Calculated properties

Compound & Symmetry & Method & Remark & Energy relative to the composition-weighted average of SnHgSe$_{2}$ and SnCdSe$_{2}$ in their R3m forms [meV atom⁻¹] \\
\hline
HgCdSn$_{2}$Se$_{4}$ & Pm & DFT-LDA & doubtful: it includes the strain energy of another functional's geometry & -0.284 \\